Simulation summary

Compound & Symmetry & Method & Remark & Electron effective mass [mₑ] \\
\hline
Cs$_3$NbO$_4$ & Imm2, orthorhombic & mBJ & - & 0.66 \\
Cs2CrOBr5 & I4mm & BEEF-vdW & doubtful & 7.22 \\